Simulation summary

[HSE] orthorhombic antimony triselenide in Pnma, substitutional vanadium impurity at the Sb site, Wyckoff position 4c, coordinated by 5 Se at an average distance of 2.84 Å (remark: less sure for a partly filled d or f shell; this method missed its lab check): transition level above valence band (+1/0) = 0.28 eV, transition level below conduction band (+1/0) = 1.16 eV, transition level above valence band (0/-1) = 0.68 eV, transition level below conduction band (0/-1) = 0.76 eV
[rev-vdW-DF2] bare (10-10) surface of GaN, ordered monolayer of the phosphonic acid C12H27O3P (R-PO(OH)2 → RPO3H* + H*, R = dodecyl, H* on a surface anion), areal density 4.06 nm⁻², 2-molecule supercell (remark: this kind of calculation missed its lab check; such changes were mostly too negative; protons moved, so the layer isn't quite the equation's product): change in work function on coating (the step in the vacuum level, with no band bending) = 0.51 eV
[PBEsol on HSE06 geometries] w-aluminum nitride, substitutional Mn impurity at the Al site, charge +2, spin 1, about C3v symmetry, nucleus: Al with 4 N at 1.87 to 1.97 Å, 3.12 Å from the atom with the most spin, mean of 3 alike (remark: the isotropic part lacks core polarization): isotropic ²⁷Al hyperfine coupling a = 4.54 MHz, axial ²⁷Al hyperfine coupling b (A∥ = a + 2b) = 1.18 MHz
[HSE] beta-gallium(III) oxide in C2/m, complex formed by a substitutional Fe impurity at the Ga site and a substitutional Zr impurity at the Ga site, charge +1, spin 5/2, on the Ga site with 6 O at a mean 2.00 Å and the Ga site with 6 O at a mean 2.00 Å, about C1 symmetry, nucleus: O with 2 Ga at 1.84 Å and 1 Fe at 1.96 Å, 1.96 Å from the atom with the most spin: principal ¹⁷O hyperfine value (smallest in size) = -12.3 MHz, principal ¹⁷O hyperfine value (middle in size) = -15.2 MHz, principal ¹⁷O hyperfine value (largest in size) = -19.3 MHz, core-polarization part of the isotropic ¹⁷O hyperfine coupling = 2.75 MHz
[r²SCAN] cuprite (copper(I) oxide), Ag at an interstitial site (remark: this charge state isn't settled): Bader charge of the Ag atom (defect charge 0) = 0.04 e
[HSE06 on r²SCAN+rVV10 geometries] monoclinic (P21/c) ZrO2 with Ba on 3.12% of the cation sites and W on 3.12% of the cation sites, stress-free, one quasi-random Zr30BaWO64 cell (remark: not checked against measurements): highest filled level relative to the polar Pca21 phase's (aligned at the anions) = 0.06 eV, lowest empty level relative to the polar Pca21 phase's (aligned at the anions) = -0.15 eV
[HSE06 on r²SCAN geometries] amorphous gallium-zinc oxide (5:1 Ga:Zn), O atom (bonded to 4 Ga; to 3 Ga without the defect; 3.85 Å from the defect) at an O vacancy (charge +2; the missing O was bonded to 2 Ga and 1 Zn; nearest metals Ga at 1.6 Å, Ga at 2.4 Å, Zn at 2.8 Å, Ga at 3.4 Å and Ga at 3.6 Å) (remark: such values missed their lab check; a learned potential made the glass): quadrupole coupling C_Q of ¹⁷O = 2.25 MHz
[r²SCAN+rVV10] Sr and Hf co-doped wurtzite AlN (4.17% and 4.17% of cation sites, respectively), 0 GPa, one Al44Sr2Hf2N48 quasirandom supercell, spatially uniform +P to −P switching through P6_3/mmc: mean travel of the anions relative to the cations = 1.168 Å, effective charge of an anion over its travel = -2.98 e
[HSE06 on r²SCAN geometries] amorphous gallium-zinc oxide (1:1 Ga:Zn), O atom (bonded to 2 Ga and 1 Zn; 3.87 Å from the defect) at an O vacancy holding one H (charge -1; as H on metal; the missing O was bonded to 2 Ga and 2 Zn; nearest metals Ga at 1.1 Å, Ga at 1.7 Å, Zn at 2.3 Å, Zn at 2.4 Å and Zn at 3.5 Å) (remark: such values missed their lab check; a learned potential made the glass; metals trap two of the electrons): quadrupole coupling C_Q of ¹⁷O = 5.42 MHz
[rev-vdW-DF2] MoOCl4 adsorbed on Mo(321) precovered with 5.4 Si per nm², 1.11 nm² cell (remark: it may split as it lands): net Bader charge on the adsorbate = -2.17 e, work function change on adsorption = 0.80 eV, highest harmonic wavenumber of the adsorbate = 559 cm-1
[LAK on r²SCAN geometries] amorphous indium-zinc oxide (2:1 In:Zn), Zn atom (bonded to 4 O; 3.80 Å from the defect) at interstitial H (charge -1; as H on metal; nearest metals Zn at 1.6 Å, Zn at 1.7 Å, In at 2.9 Å, In at 3.3 Å and Zn at 3.6 Å) (remark: such values missed their lab check; a learned potential made the glass; usually not the lowest form at this charge; includes a lasting rearrangement of the glass): quadrupole coupling C_Q of ⁶⁷Zn = 34.0 MHz
[B2GP-PLYP-D3(BJ)//ωB97X-D3(BJ)] the gas-phase ion-pair formation e⁻ + As(OH)(OiPr)2 → As(OH)(OiPr)⁻ + OiPr⁺ (rearranged) + e⁻ (remark: not checked against measurements): thermochemical threshold energy at 0 K = 8.25 eV